First-principles data

Within DFT-r2SCAN, CaMgV₄O₁₀ (space group Amm2) is found to have an electron band mass of 3.14 m_e. Within DFT-r2SCAN, ordered CsCu₃STe₀.₅Se₀.₅ (space group Cm) is found to have an electron band mass of 0.51 m_e.